A gold atom occupying a silicon lattice site (Au_Si) (site 3 of 3) in beta′-Mg9Si5 (sublattice concentration 1/10) was studied in r2SCAN+rVV10 (remark: doubtful: it includes the strain energy of another functional's geometry), where its energy of substitution equals -0.47 eV.
A lead atom occupying a tin lattice site (Pb_Sn) in RbSnBi (P63mc) (sublattice concentration 1/8) was studied in mBEEF (remark: doubtful: it includes the strain energy of another functional's geometry), where its energy of substitution equals -0.07 eV.
Within r²SCAN, Ir substituting for Al in Ti3Al (P63/mmc) (1 in 6) is found to have an energy of substitution of 0.00 eV.
A lead atom occupying a silver lattice site (Pb_Ag) (10-fold site) in CaAg6Ga4 (P-6m2) (sublattice concentration 1/18) was studied in r²SCAN, where its energy of substitution equals 0.52 eV.
Bi substituting for Ca (site 3 of 3) in CaGeO3 wollastonite (P-1) (1 in 6) was studied in r²SCAN, where its energy of substitution equals 6.93 eV.
Within GGA-PBEsol, Mn substituting for Cu in Ta4CuGa (I422) (1 in 4) is found to have an energy of substitution of -0.01 eV.
Within PET-OMat-S (machine-learned potential), Co substituting for Au (next to 4 Ag, 2 Au and 6 Zn) in Au5Ag2Zn5 (C2/m) (1 in 15) is found to have an energy of substitution of 0.99 eV.
Within r2SCAN+SOC, a tungsten atom occupying an indium lattice site (W_In) in B1 indium monoselenide (sublattice concentration 1/16) (remark: doubtful) is found to have an energy of substitution of 1.86 eV.
Within MS1, an aluminum atom occupying an indium lattice site (Al_In) (site 3 of 8) in ordered InP0.375As0.625 (P3m1) (sublattice concentration 1/24) (remark: doubtful: it includes the strain energy of another functional's geometry) is found to have an energy of substitution of -0.70 eV.
A bismuth atom occupying a tellurium lattice site (Bi_Te) in Hf3S3Se2Te (P3m1) (sublattice concentration 1/4) was studied in r²SCAN (remark: doubtful: it includes the strain energy of another functional's geometry), where its energy of substitution equals 1.55 eV.
A zirconium atom occupying a vanadium lattice site (Zr_V) (site 2 of 2) in SrTa2V2O11 (Cm) (sublattice concentration 1/4) was studied in BLYP (remark: doubtful: it includes the strain energy of another functional's geometry), where its energy of substitution equals 0.43 eV.
Ag substituting for Pb in PbZnSe2 (P63mc) (1 in 8) was studied in BEEF-vdW (remark: doubtful), where its energy of substitution equals 1.38 eV.
An iodine atom occupying a tellurium lattice site (I_Te) (site 2 of 2) in W2S2SeTe (P3m1) (sublattice concentration 1/6) was studied in r2SCAN+rVV10 (remark: doubtful), where its energy of substitution equals 0.75 eV.
Within r2SCAN+rVV10, P substituting for Te (site 4 of 4) in Ge8SSe3Te4 (Pm) (1 in 8) is found to have an energy of substitution of 0.66 eV.
A hafnium atom occupying a niobium lattice site (Hf_Nb) in ZrNbV2Ge2 (P4mm) (sublattice concentration 1/4) was studied in PET-OMat-S (machine-learned potential), where its energy of substitution equals -0.45 eV.
Si substituting for As (5-fold site) in HfZrGe2As2 (P4mm) (1 in 8) was studied in GGA-PBEsol, where its energy of substitution equals 1.25 eV.